First-principles data

crystal  space group  functional  theoretical E_g^dir [eV]  theoretical band gap with SOC [eV]
Pb5SeS4  C2/m, #12  r2SCAN+rVV10  0.58  0.09